Calculated properties

r2SCAN+D3(BJ)+SOC run on Ti5In2 (space group C2/m, monoclinic), Cd replacing In, 1 in 8 finished: density of electronic states g(E) within roughly 0.4 eV on either side of the Fermi level = 1.047 states/eV per atom
r2SCAN run on PtCu3 (space group Pm-3m), Mo substituting for Cu, 1 in 24 finished: a = 3.697 Å, mean distance between the dopant and its 12 nearest neighbours = 2.634 Å, change in average atomic volume = 1.146 %
LDA run on ordered Hf0.5Zr0.5O2(110) (space group I41/amd, tetragonal), 7.1 Å film finished: electron affinity χ = 2.35 eV
r2SCAN run on Ta8Co (space group I4/mmm, tetragonal) finished: density of electronic states g(E) within roughly 0.4 eV on either side of the Fermi level = 0.946 states/eV per atom
PBEsol+DMFT run on Fe4Co3Ni (space group Pmmm, orthorhombic) finished: largest local d moment surviving at long times in the paramagnet = 2.315 μ_B, largest instantaneous d-electron local moment = 2.619 μ_B
SCAN run on ordered MgS0.2Te0.4Se0.4 (space group Cm, monoclinic) (remark: doubtful: it includes the strain energy of another functional's geometry) finished: excess enthalpy over a mechanical mixture of Imm2 Mg5SSe4 and Imm2 Mg5STe4 = 10.92 meV atom⁻¹
r2SCAN run on Mg3TiRh4 (space group P4/mmm), Fe substituting for Rh, 1 in 16 finished: a = 4.343 Å, lattice parameter c = 6.209 Å, mean distance between the dopant and its 14 nearest neighbours = 2.849 Å, change in average atomic volume = 0.300 %
r2SCAN run on Pb4SnS4Se (space group Cm) (remark: doubtful) finished: mh* (harmonic average over directions) = 0.136 m₀
MS-B86bl run on Y3PtPd2In3 (space group P31m, trigonal), neutral H interstitial defect, 27-atom cell, from the pure elements (remark: doubtful: it includes the strain energy of another functional's geometry) finished: formation energy E_f = -0.32 eV
LDA run on half-Heusler TiPtGe (space group F-43m, cubic), Fe replacing Ti, 1 in 8 finished: net spin magnetic moment per cell = 4 μ_B, maximum atom-resolved spin moment = 3.072 μ_B
HSE06 run on CaMoSiO5 (space group C2/c, monoclinic), neutral missing O atom (site 2 of 3), 32-atom cell (remark: doubtful) finished: calculated widest band gap in the vicinity of the Fermi level = 1.021 eV
PBEsol run on Au8Ag, (110) film, about 12 Å thick ({100} on the underlying cubic axes) finished: a = 4.093 Å, b lattice parameter = 12.21 Å, average nearest-neighbour interatomic distance = 2.858 Å, thickness d from the bottommost to the topmost atom = 10.13 Å
PBEsol run on CaAu2Zn5 (space group Immm, orthorhombic) finished: density of electronic states g(E) within roughly 0.4 eV on either side of the Fermi level = 0.385 states/eV per atom
r2SCAN+SOC run on Pd6AuZn2(001) (space group Fmmm, orthorhombic), 12.0 Å film finished: density of electronic states g(E) within roughly 0.2 eV on either side of the Fermi level = 0.551 states/eV per atom
GAM run on Bi2SSe2, sheet (remark: doubtful) finished: electron affinity χ = 5.20 eV
r2SCAN+SOC run on SmOF (space group R-3m) finished: maximum atom-resolved spin moment = 4.785 μ_B, largest orbital moment magnitude on any atom = 0.527 μ_B